crystal  system  theory  remark  thermodynamic threshold energy at 0 K [eV]
gas-phase dissociative electron attachment e⁻ + MnMe(CO)3 → Mn(CO)3 + CH3⁻  -  PBE0-D3(BJ)//ωB97X-D3(BJ)  not checked against measurements; the double hybrid and the other functionals disagree; a ground state's spin is unsure  1.93
gas-phase dissociative ionization e⁻ + BH3(thf) → BH2(thf)⁺ + H + 2 e⁻  thf: tetrahydrofuran  CCSD(T)//ωB97X-D3(BJ)  not checked against measurements  8.98
gas-phase dissociative electron attachment e⁻ + GaCl(OMe) → GaCl + OCH3⁻  -  r2SCAN-D4//ωB97X-D3(BJ)  not checked against measurements  0.12
gas-phase DEA reaction TiOI2 + e⁻ → TiOI + I⁻  -  CCSD(T)//ωB97X-D3(BJ)  not checked against measurements; some of this molecule's thresholds have a large triples correction  0.23
gas-phase DEA reaction SiH3(SH) + e⁻ → SiH2(SH) + H⁻  -  CCSD(T)//ωB97X-D3(BJ)  not checked against measurements  3.10
gas-phase dissociative ionization e⁻ + Me2C=CH2 → CH3C(CH2)2 + H⁺ + 2 e⁻  parent molecule: isobutene  r2SCAN-D4//ωB97X-D3(BJ)  -  17.11
appearance of O⁺ from gaseous IrO2Cl under electron impact (co-products: IrOCl + 2 e⁻)  -  CCSD(T)//ωB97X-D3(BJ)  not checked against measurements; some of this molecule's thresholds have a large triples correction; spin-contaminated  18.34
gas-phase dissociative ionization e⁻ + PhPO3H2 → C6H6O3P⁺ (SMILES [O]P(=O)(O)c1ccccc1) + H + 2 e⁻  parent molecule: phenylphosphonic acid  ωB97M-V//ωB97X-D3(BJ)  not checked against measurements; a ground state's spin is unsure  14.36
gas-phase dissociative ionization e⁻ + Hf(CH2Ph)Cl3 → HfCl3 + CH2Ph⁺ + 2 e⁻  -  PBE0-D3(BJ)//ωB97X-D3(BJ)  not checked against measurements  10.20
gas-phase dissociative electron attachment e⁻ + SiH3(OtBu) → SiH2(OtBu)⁻ + H  -  PBE0-D3(BJ)//ωB97X-D3(BJ)  not checked against measurements  2.56
gas-phase dissociative ionization e⁻ + ZnCl(NEtMe) → ZnCl + NEtMe⁺ (rearranged) + 2 e⁻  -  ωB97M-V//ωB97X-D3(BJ)  not checked against measurements  8.07
the gas-phase ion-pair formation e⁻ + ScCl3(SMe2) → ScCl3⁻ + Me2S⁺ + e⁻  -  r2SCAN-D4//ωB97X-D3(BJ)  not checked against measurements  7.91
the gas-phase dissociative electron attachment e⁻ + GeHMeCl → GeHCl⁻ + CH3  -  r2SCAN-D4//ωB97X-D3(BJ)  not checked against measurements  0.34
gas-phase ion-pair formation e⁻ + AlH3(NMe3) → AlH3⁻ + NMe3⁺ + e⁻  -  r2SCAN-D4//ωB97X-D3(BJ)  not checked against measurements  8.30
gas-phase DEA reaction GaCl2(AsH3) + e⁻ → GaCl(AsH3) + Cl⁻  -  PBE0-D3(BJ)//ωB97X-D3(BJ)  not checked against measurements  -1.16
gas-phase NH2⁺ formation via e⁻ + NiI(NH2) → NiI + NH2⁺ + 2e⁻  -  r2SCAN-D4//ωB97X-D3(BJ)  not checked against measurements  14.30